ZrSnF6 (Fm-3m), holes
functional: HSE06 + spin-orbit coupling
Seebeck coefficient at 600 K (doping 1e+18 per cm³): 676 μV/K
Seebeck coefficient at 600 K (doping 1e+19 per cm³): 478 μV/K
Seebeck coefficient at 600 K (doping 1e+20 per cm³): 284 μV/K
Seebeck coefficient at 600 K (doping 1e+21 per cm³): 116 μV/K

Zn8TeSe7 (F-43m), holes
functional: r²SCAN + spin-orbit coupling
Seebeck coefficient at 600 K (doping 1e+18 per cm³): 587 μV/K
Seebeck coefficient at 600 K (doping 1e+19 per cm³): 390 μV/K
Seebeck coefficient at 600 K (doping 1e+20 per cm³): 204 μV/K
Seebeck coefficient at 600 K (doping 1e+21 per cm³): 74 μV/K

InAlSb2 (R3m), electrons
functional: HSE06 + spin-orbit coupling
Seebeck coefficient at 600 K (doping 1e+18 per cm³): -470 μV/K
Seebeck coefficient at 600 K (doping 1e+19 per cm³): -294 μV/K
Seebeck coefficient at 600 K (doping 1e+20 per cm³): -151 μV/K
Seebeck coefficient at 600 K (doping 1e+21 per cm³): -65 μV/K

Na2AuBi (Cmcm), hole carriers
functional: HSE06 + spin-orbit coupling
Seebeck coefficient at 600 K (doping 1e+18 per cm³): 173 μV/K
Seebeck coefficient at 600 K (doping 1e+19 per cm³): 354 μV/K
Seebeck coefficient at 600 K (doping 1e+20 per cm³): 194 μV/K
Seebeck coefficient at 600 K (doping 1e+21 per cm³): 88 μV/K

BiSb3Te3S3 (Cm), electrons
functional: HSE06 + spin-orbit coupling
Seebeck coefficient at 600 K (doping 1e+18 per cm³): -282 μV/K
Seebeck coefficient at 600 K (doping 1e+19 per cm³): -195 μV/K
Seebeck coefficient at 600 K (doping 1e+20 per cm³): -89 μV/K

Y3InO6 (R-3), conduction-band electrons
functional: HSE06 + spin-orbit coupling
Seebeck coefficient at 600 K (doping 1e+18 per cm³): -483 μV/K
Seebeck coefficient at 600 K (doping 1e+19 per cm³): -288 μV/K
Seebeck coefficient at 600 K (doping 1e+20 per cm³): -116 μV/K

SrPt4P6 (C2/c), hole carriers
functional: r²SCAN + spin-orbit coupling
remark: The undoped crystal's own electrons and holes change the coefficient by 10 μV/K or more up to 10¹⁸ per cm³ at 600 K and up to 10¹⁹ at 900 K, and the second set's often at heavier doping and lower temperature too. Those values, of which some even have their sign reversed, hang on the gap, and on giving electrons and holes the same relaxation time. r2SCAN usually makes a gap too narrow. HSE06 gives these bands a gap of 0.84 eV
Seebeck coefficient at 600 K (doping 1e+18 per cm³): 485 μV/K
Seebeck coefficient at 600 K (doping 1e+19 per cm³): 453 μV/K
Seebeck coefficient at 600 K (doping 1e+20 per cm³): 260 μV/K
Seebeck coefficient at 600 K (doping 1e+21 per cm³): 91 μV/K

InSbS4 (P2/m), hole carriers
functional: HSE06 + spin-orbit coupling
Seebeck coefficient at 600 K (doping 1e+18 per cm³): 631 μV/K
Seebeck coefficient at 600 K (doping 1e+19 per cm³): 433 μV/K
Seebeck coefficient at 600 K (doping 1e+20 per cm³): 242 μV/K
Seebeck coefficient at 600 K (doping 1e+21 per cm³): 105 μV/K

Cu2InAlSeS3 (P1), conduction-band electrons
functional: r²SCAN + spin-orbit coupling
Seebeck coefficient at 600 K (doping 1e+18 per cm³): -370 μV/K
Seebeck coefficient at 600 K (doping 1e+19 per cm³): -185 μV/K
Seebeck coefficient at 600 K (doping 1e+20 per cm³): -62 μV/K

AuInO2 (R-3m), hole carriers
functional: r²SCAN + spin-orbit coupling
remark: The undoped crystal's own electrons and holes change the coefficient by 10 μV/K or more up to 10¹⁸ per cm³ at 300 K, up to 10²⁰ at 600 K and up to 10²⁰ at 900 K, and the second set's often at heavier doping and lower temperature too. Those values hang on the gap, and on giving electrons and holes the same relaxation time. r2SCAN usually makes a gap too narrow. HSE06 gives these bands a gap of 0.95 eV
Seebeck coefficient at 600 K (doping 1e+18 per cm³): 32 μV/K
Seebeck coefficient at 600 K (doping 1e+19 per cm³): 123 μV/K
Seebeck coefficient at 600 K (doping 1e+20 per cm³): 333 μV/K
Seebeck coefficient at 600 K (doping 1e+21 per cm³): 184 μV/K

Ga4AlSb5 (R3m), holes
functional: HSE06 + spin-orbit coupling
Seebeck coefficient at 600 K (doping 1e+18 per cm³): 489 μV/K
Seebeck coefficient at 600 K (doping 1e+19 per cm³): 294 μV/K
Seebeck coefficient at 600 K (doping 1e+20 per cm³): 122 μV/K

CaMg2N2 (calcium magnesium nitride) (P-3m1), hole carriers
functional: HSE06 + spin-orbit coupling
Seebeck coefficient at 600 K (doping 1e+18 per cm³): 711 μV/K
Seebeck coefficient at 600 K (doping 1e+19 per cm³): 513 μV/K
Seebeck coefficient at 600 K (doping 1e+20 per cm³): 324 μV/K
Seebeck coefficient at 600 K (doping 1e+21 per cm³): 166 μV/K

CaSc2Se4 (P2/m), holes
functional: r²SCAN + spin-orbit coupling
remark: The undoped crystal's own electrons and holes change the coefficient by 10 μV/K or more up to 10¹⁸ per cm³ at 900 K, and the second set's often at heavier doping and lower temperature too. Those values hang on the gap, and on giving electrons and holes the same relaxation time. r2SCAN usually makes a gap too narrow. HSE06 gives these bands a gap of 1.42 eV
Seebeck coefficient at 600 K (doping 1e+18 per cm³): 523 μV/K
Seebeck coefficient at 600 K (doping 1e+19 per cm³): 329 μV/K
Seebeck coefficient at 600 K (doping 1e+20 per cm³): 165 μV/K
Seebeck coefficient at 600 K (doping 1e+21 per cm³): 67 μV/K

Ir2ZnB2 (I4/mmm), hole carriers
functional: r²SCAN + spin-orbit coupling
remark: The undoped crystal's own electrons and holes change the coefficient by 10 μV/K or more up to 10²¹ per cm³ at 300 K, up to 10²¹ at 600 K and up to 10²¹ at 900 K, and the second set's often at heavier doping and lower temperature too. Those values hang on the overlap, and on giving electrons and holes the same relaxation time. r2SCAN can close a real gap. HSE06 gives these bands no gap
Seebeck coefficient at 600 K (doping 1e+18 per cm³): 8 μV/K
Seebeck coefficient at 600 K (doping 1e+19 per cm³): 9 μV/K
Seebeck coefficient at 600 K (doping 1e+20 per cm³): 11 μV/K
Seebeck coefficient at 600 K (doping 1e+21 per cm³): 22 μV/K

orthorhombic zirconium molybdate, hole carriers
functional: r²SCAN + spin-orbit coupling
Seebeck coefficient at 600 K (doping 1e+18 per cm³): 780 μV/K
Seebeck coefficient at 600 K (doping 1e+19 per cm³): 582 μV/K
Seebeck coefficient at 600 K (doping 1e+20 per cm³): 383 μV/K
Seebeck coefficient at 600 K (doping 1e+21 per cm³): 188 μV/K

Ba2CaSnSe4 (P2/m), conduction-band electrons
functional: r²SCAN + spin-orbit coupling
Seebeck coefficient at 600 K (doping 1e+18 per cm³): -598 μV/K
Seebeck coefficient at 600 K (doping 1e+19 per cm³): -401 μV/K
Seebeck coefficient at 600 K (doping 1e+20 per cm³): -214 μV/K
Seebeck coefficient at 600 K (doping 1e+21 per cm³): -76 μV/K

BaMg2FeH8 (P-3m1), holes
functional: r²SCAN + spin-orbit coupling
remark: The holes are so heavy that they may hop rather than move in bands, which the calculation assumes
Seebeck coefficient at 600 K (doping 1e+18 per cm³): 835 μV/K
Seebeck coefficient at 600 K (doping 1e+19 per cm³): 637 μV/K
Seebeck coefficient at 600 K (doping 1e+20 per cm³): 438 μV/K
Seebeck coefficient at 600 K (doping 1e+21 per cm³): 238 μV/K

antifluorite magnesium stannide, conduction-band electrons
functional: HSE06 + spin-orbit coupling
Seebeck coefficient at 600 K (doping 1e+18 per cm³): -49 μV/K
Seebeck coefficient at 600 K (doping 1e+19 per cm³): -87 μV/K
Seebeck coefficient at 600 K (doping 1e+20 per cm³): -154 μV/K
Seebeck coefficient at 600 K (doping 1e+21 per cm³): -76 μV/K

BiSe2 (bismuth diselenide) (C2/m), conduction-band electrons
functional: r²SCAN + spin-orbit coupling
remark: The undoped crystal's own electrons and holes change the coefficient by 10 μV/K or more up to 10¹⁹ per cm³ at 900 K, and the second set's often at heavier doping and lower temperature too. Those values hang on the gap, and on giving electrons and holes the same relaxation time. r2SCAN usually makes a gap too narrow. HSE06 gives these bands a gap of 0.99 eV
Seebeck coefficient at 600 K (doping 1e+18 per cm³): -511 μV/K
Seebeck coefficient at 600 K (doping 1e+19 per cm³): -326 μV/K
Seebeck coefficient at 600 K (doping 1e+20 per cm³): -179 μV/K
Seebeck coefficient at 600 K (doping 1e+21 per cm³): -62 μV/K

In6Se7 (P2_1/m), conduction-band electrons
functional: HSE06 + spin-orbit coupling
Seebeck coefficient at 600 K (doping 1e+18 per cm³): -240 μV/K
Seebeck coefficient at 600 K (doping 1e+19 per cm³): -265 μV/K
Seebeck coefficient at 600 K (doping 1e+20 per cm³): -142 μV/K
Seebeck coefficient at 600 K (doping 1e+21 per cm³): -46 μV/K

LaInPO (R-3m), conduction-band electrons
functional: r²SCAN + spin-orbit coupling
Seebeck coefficient at 600 K (doping 1e+18 per cm³): -718 μV/K
Seebeck coefficient at 600 K (doping 1e+19 per cm³): -520 μV/K
Seebeck coefficient at 600 K (doping 1e+20 per cm³): -322 μV/K
Seebeck coefficient at 600 K (doping 1e+21 per cm³): -140 μV/K

Cu3PSe2S2 (Pmn2_1), conduction-band electrons
functional: r²SCAN + spin-orbit coupling
remark: The undoped crystal's own electrons and holes change the coefficient by 10 μV/K or more up to 10¹⁹ per cm³ at 900 K, and the second set's often at heavier doping and lower temperature too. Those values hang on the gap, and on giving electrons and holes the same relaxation time. r2SCAN usually makes a gap too narrow. HSE06 gives these bands a gap of 1.56 eV
Seebeck coefficient at 600 K (doping 1e+18 per cm³): -633 μV/K
Seebeck coefficient at 600 K (doping 1e+19 per cm³): -440 μV/K
Seebeck coefficient at 600 K (doping 1e+20 per cm³): -264 μV/K
Seebeck coefficient at 600 K (doping 1e+21 per cm³): -111 μV/K

Y3Ag3TeS8 (R-3m), conduction-band electrons
functional: r²SCAN + spin-orbit coupling
Seebeck coefficient at 600 K (doping 1e+18 per cm³): -611 μV/K
Seebeck coefficient at 600 K (doping 1e+19 per cm³): -413 μV/K
Seebeck coefficient at 600 K (doping 1e+20 per cm³): -221 μV/K
Seebeck coefficient at 600 K (doping 1e+21 per cm³): -57 μV/K

Nd2O2Te (I4/mmm), holes
functional: r²SCAN + spin-orbit coupling
Seebeck coefficient at 600 K (doping 1e+18 per cm³): 722 μV/K
Seebeck coefficient at 600 K (doping 1e+19 per cm³): 523 μV/K
Seebeck coefficient at 600 K (doping 1e+20 per cm³): 328 μV/K
Seebeck coefficient at 600 K (doping 1e+21 per cm³): 141 μV/K